Task: estimate the ωB97M-V/SMD//B3LYP-D4 with no outer waters result for the neutral complex [Au(C3H4N2)(OH)] in water (linear, singlet, ligand bound by 1 ring N, protonated at ring N; ligand, in any protonation state: pyrazole).
Answer: Wiberg bond order from Au to the ligand's ring N 0.39 and Wiberg bond order from Au to hydroxide 0.43